Y2OS2 in P2_1/c; r2SCAN+D4; shear modulus 48 GPa; modulus of elasticity in tension 123 GPa
AuK2AsS4 in P2_1/m; r2SCAN+rVV10; E_f -0.75 eV/atom
InAu2Pr in Fm-3m, (331) face; DFT (PBEsol); surface energy per unit area 1.04 J m-2
Zn2Au8Sb in C2/m, (100) face; r2SCAN meta-GGA; surface energy per unit area 0.58 J m-2